Simulation summary

Crystal	Symmetry	Case	Method	Result
BiGeSe4	C2/m, #12	-	r2SCAN+rVV10	formation energy -0.2 eV atom⁻¹
SrHf2O5	P2_1/c, #14	-	a learned potential, on a structure that the potential relaxed and DFT didn't	MLIP-relaxed volume (no DFT relaxation) 11.50 Å³ per atom; MLFF formation energy E_form of the MLFF-optimised structure without DFT re-optimisation -3.721 eV atom⁻¹; energy relative to competing phases from a machine-learning potential, on a geometry optimized with the potential but not with DFT 89 meV atom⁻¹
K5Ag8ScF32	P422	(110) surface	DFT-r2SCAN	surface energy 0.3 J/m²
Bi4Fe2O9	P1, #1	-	DFT-HSE06	computed minimum direct energy gap 3.00 eV
Zr4TaNbN6	Pm, #6	-	a learned potential, Reuss's bound at 300 K, on a structure that the potential relaxed and DFT didn't	Reuss bulk modulus at room temperature from a machine-learning interatomic potential 285.4 GPa
CuSbSe	Pmn2_1, #31	-	r2SCAN+DMFT at 600 K with a fixed double counting, paramagnetic	charge gap of the paramagnetic DMFT solution 0.0 eV; m*/m_band (DMFT) 1.00; DMFT-calculated electronic heat capacity coefficient per f.u. 1.8 mJ/(mol K²); largest single-axis instantaneous local moment from dynamical mean-field theory 0.41 μ_B; largest long-lived local moment along one axis in paramagnetic DMFT 0.01 μ_B
CmPS3	P-1	-	r2SCAN+rVV10	ρ 5.18 g/cc; decomposition energy ΔEd (compound minus competing phases) 114 meV atom⁻¹; cohesive energy per atom 4.58 eV atom⁻¹
BiSnCl5	P21	-	r2SCAN+rVV10	formation energy -1.2 eV atom⁻¹